Calculated properties

Compound, System, Method, Remark, Distance from Co to its nearest neighbor [Å]
interstitial Co in amorphous Si3N4, "defect charge +2, energetically preferred site of each cell, arithmetic mean over cells", DFT (r2SCAN), this method missed its lab check; a learned potential made the glass; the guest binds to a flaw of the glass in some cells, 1.97